## Pb4SnSe3Te2 (space group R3m)
LC-ωPBE results
volume per atom: 30.4 Å³/atom

## TiNb2RuN4 (space group Pmm2)
PET-OMAD-S (machine-learned potential) results
remark: without LO-TO splitting
highest-frequency Γ mode without LO–TO splitting: 721 cm-1

## Pb3SnS4 (space group C2/m)
HSE06 results
volume per atom: 26.1 Å³/atom

## HfPtPd2 (space group P4/mmm)
HSE06 results
remark: doubtful: it includes the strain energy of another functional's geometry
ΔE_f: -1.14 eV/atom

## TiRuNi2 (space group P4/mmm)
OFR2 results
volume per atom: 12.2 Å³/atom

## BaZrAs2 (space group P6_3/mmc)
PET-OMat-S (machine-learned potential) results
remark: without LO-TO splitting
highest-frequency Γ mode without LO–TO splitting: 204 cm-1

## InAl3As3Bi (space group P3m1)
LAK results
volume per atom: 27.5 Å³/atom

## TiTa7 (space group P4/mmm), on the lattice of TiMo7
r2SCAN results
average nearest-neighbor distance: 2.724 Å
⟨d_NN⟩ (Ta site, 8-fold coordination): 2.727 Å